compound	symmetry	case	method	remark	bulk modulus B0 [GPa]
Zr-Ta-Pt compound ZrTaPt8	Cmmm	-	EAM (force field)	-	187
NiRhF6	P312	-	PET-OMat-S (machine-learned potential)	-	66
CdSbSe2Cl	C2/m	-	r2SCAN	-	28
Ni4BSi	P4/mmm	-	PET-OMat-S (machine-learned potential)	-	194
ordered Hg0.75Mg0.25Te	R3m	-	GAM	-	27
rubidium titanium tungsten nitride Rb2TiWN4	I-4	-	HSE06	doubtful: the cell is unstable against strain in DFT	57
V-Ni compound VNi7	P-6m2	-	MEAM (force field)	-	183
Ta2SC	P63/mmc	-	PET-MAD-S 1.6 (machine-learned potential)	-	192
NbTa2Ge2Si4	Fmm2	-	PET-OMAD-S (machine-learned potential)	-	162
magnesium cobalt iridium boride MgCoIr2B	P4/mmm	-	PET-OMat-S (machine-learned potential)	-	178
Zr2MnPt9	P4/mmm	-	PBEsol	-	247
ruthenium palladium iridium silicide RuPd4IrSi3	Amm2	-	PBEsol	-	214
Ga5Sb3Se3	Pmm2	-	PET-MAD-S 1.6 (machine-learned potential)	-	35
Bi2Sb4O8BrCl	I4/mmm	on the lattice of In2Sb4O8BrCl	SevenNet-l3i5 (machine-learned potential)	-	83
sodium calcium phosphide NaCaP	F-43m	-	N12	-	42
In2AlPAs2	P3m1	-	PET-OMat-S+D3(BJ) (machine-learned potential)	-	63